At the r²SCAN level, Y4Pt3Pd (P4/mmm) shows a density of 10.26 g/cm³, a mean distance to the nearest neighbour of 3.016 Å, a lattice constant a of 4.920 Å, a lattice constant c of 7.000 Å and a mean distance from the Pt site to its 8 nearest neighbours of 3.017 Å. According to SevenNet-0 (machine-learned potential), BaHfP2 (R-3m) has a formation energy of -1.06 eV per atom. According to r2SCAN+D3(BJ), NiO2 (P63mc) (+0.75% biaxial strain in the (0001) plane) has an energy relative to the unstrained cell of 1.548 meV/atom and a mean in-plane stress, positive in tension of 3.379 GPa. At the GGA-PBEsol level, GeO2 (C2/c) shows a formation energy of -1.66 eV per atom. As measured, GeO2 (amorphous) has a formation enthalpy of -128.3 kcal/mol (298 K, glass).